Computed values

At the the study of a defect (r2SCAN, against HSE06's band edges) level, Ce on the Mo site in Y6MoO12 (space group No. 148) shows a formation energy of the defect with the Fermi level at mid-gap, under growth conditions that favour it of 1.55 eV and a defect formation energy E_f (most stable site, EF at mid-gap, growth conditions favoring the defect) of 1.55 eV. At the the study of a defect (r2SCAN+rVV10, against HSE06's band edges) level, W on the P site in AgP15 (space group No. 2) shows a formation energy of the defect with the Fermi level at mid-gap, under growth conditions that favour it of 4.35 eV. According to the study of a defect (r2SCAN+rVV10, against HSE06's band edges), an interstitial S atom in Hg2CdTe2Se (space group No. 36) has a formation energy of the defect with the Fermi level at mid-gap, under growth conditions that favour it of 1.34 eV and a formation energy of the interstitial with the Fermi level at midgap, referenced to the pure element of 1.04 eV. According to the study of a defect (r2SCAN, against HSE06's band edges, with one trapped carrier's self-interaction removed), Hg on the Ti site in Sr2Ti3O8 (space group No. 12) has a formation energy of the defect with the Fermi level at mid-gap, under growth conditions that favour it of 2.06 eV. At the the study of a defect (r2SCAN, against HSE06's band edges) level, K on Ba's site in Ba5Ge2N6 (space group P212121) shows a formation energy of the defect with the Fermi level at mid-gap, under growth conditions that favour it of 1.31 eV. According to the study of a defect (r2SCAN, against HSE06's band edges), substitutional Zn in gamma-boron has a formation energy of the defect with the Fermi level at mid-gap, under growth conditions that favour it of 2.83 eV. At the the study of a defect (r2SCAN, against HSE06's band edges) level, Zn on the Al site in ordered Sc0.25Al0.75N (space group No. 38) shows a formation energy of the defect with the Fermi level at mid-gap, under growth conditions that favour it of 1.27 eV. According to the study of a defect (r2SCAN, against HSE06's band edges), Na on the Sc site in Sc3RhO6 (space group No. 148) has a formation energy of the defect with the Fermi level at mid-gap, under growth conditions that favour it of 0.47 eV and a defect formation energy E_f (most stable site, EF at mid-gap, growth conditions favoring the defect) of 0.47 eV.